Calculated properties

1. rhombohedral KBa3US6 (space group R-3c): r²SCAN+rVV10 magnitude of the Ba quadrupole coupling constant 44.3 MHz, Ba NQR frequency ν_NQR (highest line) 22.2 MHz, principal EFG component Vzz at the S site 0.99 ×10²¹ V/m², asymmetry parameter η of the S EFG tensor 0.68, magnitude of the S quadrupole coupling constant 1.66 MHz, S NQR frequency ν_NQR (highest line) 0.891 MHz
2. Ca2Zn6Al (space group P-3m1): r²SCAN magnitude of the Zn quadrupole coupling constant 5.46 MHz, Zn NQR frequency ν_NQR (highest line) 1.62 MHz, principal EFG component Vzz at the Al site 0.49 ×10²¹ V/m², asymmetry parameter η of the Al EFG tensor 0.00, magnitude of the Al quadrupole coupling constant 1.73 MHz, Al NQR frequency ν_NQR (highest line) 0.519 MHz
3. triclinic C12H14BrCuN2 (space group P-1): r²SCAN+rVV10 magnitude of the Br quadrupole coupling constant 82.9 MHz, Br NQR frequency ν_NQR (highest line) 41.8 MHz
4. orthorhombic Mo2Fe3B2 (space group Cmmm): r²SCAN magnitude of the B quadrupole coupling constant 0.245 MHz, B NQR frequency ν_NQR (highest line) 0.126 MHz
5. tetragonal CaMnC (space group P4/nmm): r²SCAN+rVV10 magnitude of the Mn quadrupole coupling constant 44.1 MHz, Mn NQR frequency ν_NQR (highest line) 13.2 MHz, principal EFG component Vzz at the C site 0.74 ×10²¹ V/m², asymmetry parameter η of the C EFG tensor 0.00
6. tetragonal SrPdAgSb2 (space group I-4m2): r²SCAN+rVV10 magnitude of the Sb quadrupole coupling constant 296 MHz, Sb NQR frequency ν_NQR (highest line) 88.9 MHz
7. TaNbSb4 (space group Cm): r²SCAN magnitude of the Nb quadrupole coupling constant 50.4 MHz, Nb NQR frequency ν_NQR (highest line) 8.33 MHz
8. tetragonal ZrNbC2 (space group P4/mmm): r²SCAN magnitude of the Nb quadrupole coupling constant 26.3 MHz, Nb NQR frequency ν_NQR (highest line) 4.38 MHz
9. GdCoSi (space group P4/nmm): r²SCAN magnitude of the Co quadrupole coupling constant 51.4 MHz, Co NQR frequency ν_NQR (highest line) 11.0 MHz, principal EFG component Vzz at the Si site 0.52 ×10²¹ V/m², asymmetry parameter η of the Si EFG tensor 0.00
10. HfZrSnC (space group P63mc): r²SCAN magnitude of the Zr quadrupole coupling constant 14.6 MHz, Zr NQR frequency ν_NQR (highest line) 4.39 MHz, principal EFG component Vzz at the Sn site -29.9 ×10²¹ V/m², asymmetry parameter η of the Sn EFG tensor 0.00, principal EFG component Vzz at the C site 0.15 ×10²¹ V/m², asymmetry parameter η of the C EFG tensor 0.00
11. triclinic Na2Ni2USe4 (space group P-1): r²SCAN magnitude of the Ni quadrupole coupling constant 23.3 MHz, Ni NQR frequency ν_NQR (highest line) 12.6 MHz
12. tetragonal (NH4)2ReI6 (space group P4/mnc): r²SCAN+rVV10 magnitude of the H quadrupole coupling constant 0.210 MHz, H NQR frequency ν_NQR (highest line) 0.158 MHz, principal EFG component Vzz at the Re site 3.68 ×10²¹ V/m², asymmetry parameter η of the Re EFG tensor 0.00, magnitude of the Re quadrupole coupling constant 173 MHz, Re NQR frequency ν_NQR (highest line) 51.8 MHz